First-principles data

| crystal | case | method | remark | quadrupole interaction constant C_Q of the ⁷¹Ga nucleus [MHz] |
|---|---|---|---|---|
| amorphous InGaZnO$_4$ with a low mass density of 5.53 g cm⁻³ | Ga atom (bonded to 5 O at 1.89 to 2.01 Å), quenched sample no. 6, free of defects | LAK on r2SCAN geometries | such values missed their lab check; a learned potential made the glass | -7.9 |